Simulation summary

According to B2GP-PLYP-D3(BJ)//ωB97X-D3(BJ), Br-atom loss on electron ionization of gaseous GeFBr (products: GeF⁺ + Br + 2 e⁻) (remark: not checked against measurements) has a thermochemical threshold energy at 0 K of 11.07 eV. At the HSE06 on r2SCAN geometries level, an O atom (bonded to 1 Ga and 3 Zn; 3.74 Å from the defect) at interstitial H (charge -1; as a hydroxyl; nearest metals Ga at 2.4 Å, Ga at 2.7 Å, In at 2.7 Å, Ga at 2.8 Å and Ga at 3.1 Å) in a-InGaZnO (In:Ga:Zn = 2:1:1) (remark: such values missed their lab check; a learned potential made the glass; the structure isn't a minimum in HSE06; it may ionize in a larger cell; metals trap two of the electrons, and in HSE06 such forms are almost never as stable as charge +1) shows a quadrupole coupling C_Q of ¹⁷O of -2.97 MHz.